## zinc telluride, under biaxial strain of -0.5% in the (001) plane
LAK results
hole effective mass m$_h$* harmonically averaged over directions: 0.236 m0
strain energy: 0.564 meV per atom
average in-plane normal stress (+ tensile, − compressive): -0.555 GPa
measured: unstrained ZnTe (zincblende, F-43m): hole mass 0.6 m_e

## wurtzite AlN (space group P63mc), +1% biaxial strain in the (0001) plane
PBEsol+D3 results
hole effective mass m$_h$* harmonically averaged over directions: 0.633 m0

## Ga$_2$AlAs$_3$ (space group #119)
DFT-PBE results
hole effective mass m$_h$* harmonically averaged over directions: 0.135 m0

## AlBP2 (space group P-4m2)
DFT (r2SCAN) results
hole effective mass m$_h$* harmonically averaged over directions: 0.319 m0

## antifluorite Na2S (space group Fm-3m), at 2 GPa
DFT-PBEsol results
remark: doubtful
hole effective mass m$_h$* harmonically averaged over directions: 0.942 m0

## TiSiC2 (space group P-4m2)
BLYP results
hole effective mass m$_h$* harmonically averaged over directions: 1.285 m0

## In$_2$AlP$_2$As (space group #156)
DFT-PBEsol results
hole effective mass m$_h$* harmonically averaged over directions: 0.161 m0
shear modulus (VRH average): 34.24 GPa
VRH-averaged elastic modulus E: 88.11 GPa
single-crystal elastic constant C11: 121.7 GPa
single-crystal elastic constant C12: 46.34 GPa

## CsRb3F4 (space group Pm-3m)
DFT-PBE results
remark: doubtful
hole effective mass m$_h$* harmonically averaged over directions: 1.911 m0